DFT results

K5SnAs3 (P21/c) / r2SCAN+rVV10 / formation energy: -0.59 eV per atom